{"compound": "H/Rh(100) with 20.9 H atoms nm⁻² adsorbed on the originally clean surface", "system": "in-plane supercell area: 1.15 nm2", "method": "r²SCAN+rVV10", "remark": "its electronic state is in doubt; r2SCAN+rVV10's magnetism here may be an artefact", "mean Bader charge before the modification (surface Rh bonded to 3 H of the added atoms) [e]": -0.04, "mean Bader charge after the modification (surface Rh bonded to 3 H of the added atoms) [e]": 0.14, "mean length of the intact back bonds to Rh before the modification (surface Rh bonded to 3 H of the added atoms) [Å]": 2.650, "mean length of the intact back bonds to Rh after the modification (surface Rh bonded to 3 H of the added atoms) [Å]": 2.678}
{"compound": "AlN(0001), with OH on three in four of the top Al atoms and H2O on the rest, after adsorbing 4.0 HCl per nm²", "system": "1.00 nm² cell", "method": "r²SCAN+rVV10", "remark": "a rebuilt layer, which a real surface needn't reach; the polar slab has an unscreened field; the starting surface has a lower form", "mean Bader charge before the modification (surface Al bonded to 1 Cl of the added atoms) [e]": 2.52, "mean Bader charge after the modification (surface Al bonded to 1 Cl of the added atoms) [e]": 2.49, "mean length of the intact back bonds to N before the modification (surface Al bonded to 1 Cl of the added atoms) [Å]": 1.895, "mean length of the intact back bonds to N after the modification (surface Al bonded to 1 Cl of the added atoms) [Å]": 1.871}